DFT results

[DFT (PBE)] GeSi4C5 in R3m: calculated band gap = 1.56 eV
[optB88-vdW] monoclinic W3MoSe2Te6 in Pm, #6, +1% biaxial strain in the (001) plane: calculated band gap = 0.00 eV